First-principles data

Compound & Case & Theory & Remark & O K-edge absorption cross section at the 1st of 4 peaks [Mb] & Absolute height of the 2nd of 4 peaks in the oxygen K-edge absorption spectrum [Mb] & O K-edge XANES peak cross-section (peak 3 of 4) [Mb] & Cross section at the 4th of 4 maxima in the O K-edge XANES [Mb] \\
\hline
amorphous InGaZnO4 (cooled at 270 K/ps) & O atom (neighbours Ga at 1.83 Å (which has 4 O), Zn at 1.89 Å (4 O), Ga at 1.92 Å (5 O)), defect-free, quenched sample 8, 1 eV broadening, energy scale calibrated to ZnO's measured peak & r2SCAN with a full core hole & not checked against measurements; a learned potential made the glass & 1.11 & 0.70 & 0.71 & 0.43 \\